Simulation summary

r²SCAN predicts that NiAu6Zn2 (C2/m) has an interband contribution to ε2 at 0.5 eV of 114, an interband contribution to ε2 at 0.75 eV of 51, an interband contribution to ε2 at 1 eV of 34, an interband contribution to ε2 at 1.25 eV of 28, an interband contribution to ε2 at 1.5 eV of 24 and an interband contribution to ε2 at 2 eV of 13.